Computed values

Crystal & Space group & System & Functional & Remark & d(Si–O) of the most stretched bond at tensile strain ε = 30% [Å] & d(Si–O) of the most stretched bond at tensile strain ε = 31.7% [Å] & d(Si–O) of the most stretched bond at tensile strain ε = 32.5% [Å] & d(Si–O) of the most stretched bond at tensile strain ε = 33.1% [Å] \\
\hline
Si2N2O & Cmc21 & sinoite structure, axes c < b < a, in tension along [100], other stresses relaxed & DFT (r2SCAN) & past the first instability in r2SCAN & 1.877 & 1.877 & 1.878 & 1.865 \\